DFT results

monoclinic Sn6SeTe5 [C2/m] was studied in DFT-PBEsol, where its avg. NN distance at the Sn site (6 neighbors) equals 3.118 Å.

monoclinic VSn2Se4Te2 [C2/m] was studied in r2SCAN+rVV10 (remark: not the ground state), where its avg. NN distance at the Sn site (6 neighbors) equals 2.802 Å.